Computed values

At the r2SCAN level, IrBiSe (010) (space group No. 14) (t$_{film}$ = 9.5 Å) shows a γ$_{surf}$ of 1.1 J/m^2.
According to r2SCAN, a neutral V interstitial in Ti9VSi6 (space group P312) (32-atom cell) has a maximum atomic displacement in the host lattice of 1.544 Å.
At the HSE06 level, Mg$_{2}$HgZn$_{2}$Te$_{5}$ (space group No. 44) shows a calculated minimum direct band gap of 1.772 eV.
According to PET-OMAD-S (machine-learned potential), CsGaP (100) (space group No. 71) (t$_{film}$ = 3.8 Å) has a γ$_{surf}$ of 0.5 J/m^2.